Formula & Symmetry & Theory & Remark & Formation energy [eV/atom] & observed \\
\hline
HfNi$_2$Si$_2$ & #139 & r2SCAN & doubtful: it includes the strain energy of another functional's geometry & -0.78 & - \\
AgTaW$_2$ & #35 & PET-OMat-S (machine-learned potential) & - & 0.22 & - \\
Mn$_2$FeNi$_9$ & #65 & MACE-MPA-0 (machine-learned potential) & - & -0.12 & - \\
BaZrIr6Si4 & P6/mmm & PBEsol & - & -0.66 & - \\
Al2Cu & P-3m1 & PET-OMat-S (machine-learned potential) & - & -0.11 & Al2Cu (θ, I4/mcm): formation enthalpy -40.2 kJ/mol \\
Fe$_4$CoB$_2$As & #140 & PBE & - & -0.23 & - \\
Cu$_5$NiF$_8$ & #166 & PBE+U & - & -1.51 & - \\
SrPbTi2O6 & P4/mmm & MACE-MPA-0+D3(BJ) (machine-learned potential) & - & -2.95 & - \\
Ba$_2$Sn$_2$Se$_3$Te$_3$ & #8 & SCAN & doubtful: it includes the strain energy of another functional's geometry & -0.86 & - \\
h-boron nitride & #194 & PET-OMAD-S (machine-learned potential) & doubtful: it includes the strain energy of another functional's geometry & -1.35 & formation enthalpy -1.32 eV/atom (hexagonal (graphite-like)) \\
K4ScTaCl12 & R-3m & PBEsol & - & -1.88 & - \\
Ta3SbS10 & P4mm & SevenNet-l3i5 (machine-learned potential) & - & -0.30 & - \\